Calculations on Ni substituting for Si (Ni_{Si}) in zinc-blende SiC (3C polytype, charge 0, spin 1, about Cs symmetry, nucleus: C with 3 Si at 1.88 to 1.90 Å and 1 Ni at 1.96 Å, 1.96 Å from the atom with the most spin) with DD-PBE0 on HSE06 geometries yield an isotropic HFCC for ¹³C of -3.66 MHz, a dipolar part of the ¹³C hyperfine interaction, (A∥ − A_iso)/2 of -4.31 MHz and a net spin within the atom's Voronoi cell of -0.047 electrons.
Calculations on the Ge-O pair (Ge_{C}–O_{C}) in diamond (C) (charge +1, spin 1/2, about Cs symmetry, nucleus: C with 4 C at 1.53 to 1.55 Å, 2.33 Å from the atom with the most spin) with DD-PBE0 on HSE06 geometries yield an isotropic HFCC for ¹³C of 28.2 MHz, a dipolar part of the ¹³C hyperfine interaction, (A∥ − A_iso)/2 of 3.65 MHz and a net spin within the atom's Voronoi cell of 0.030 electrons.